Simulation summary

(2×1) Si(100) with Br on every dimer atom, one each, etch step (*Si)2SiBr2 + F(g) → (*Si)SiBr2F + *Si• (F• breaking the Si-Si back bond; once the site has reacted with 1 Br2), 1.18 nm^2 surface supercell by r2SCAN+rVV10 (remark: includes the strain of a crowded layer; one ligand starts as a bridge to another atom; other bonds change too) -> new Si–F bond length in the product 1.62 Å
(101) α-cristobalite SiO₂ bearing 4.9 CH₃ groups bonded to Si per nm², etch step (*O)3Si(CH3) + HF(g) + NH3(g) → (*O)2SiF(CH3) + *OH + NH3(g) (HF breaking the Si-O back bond, with NH3 as the proton's relay), supercell cross-section 1.63 nm² by r2SCAN+rVV10 -> new Si-F bond length in the product 1.61 Å, new O-H bond length in the product 0.97 Å
(100) surface of Si₀.₅Ge₀.₅ in the 2×1 reconstruction with one F at each end of every dimer, etch step (*Ge)(*GeF)(*Si)SiF + F2(g) → (*GeF)(*Si)SiF2 + *GeF (F2 breaking the Si-Ge back bond), Si site, nearest neighbors before the step: F 1.59 Å, Si 2.35 Å, Ge 2.39 Å, Ge 2.47 Å, bond broken: 2.39 Å, cell area: 1.22 nm² by r2SCAN+rVV10 (remark: one random arrangement of the alloy) -> new Si-F bond length in the product 1.58 Å, new Ge-F bond length in the product 1.81 Å